DFT results

MS2 gives orthorhombic MgHgZn6S4Se4 [Fmm2, No. 42] (remark: doubtful: it includes the strain energy of another functional's geometry) an E_mix (ref. HgZn3S2Se2 and MgZn3S2Se2, both Pmm2) of -1.887 meV/atom.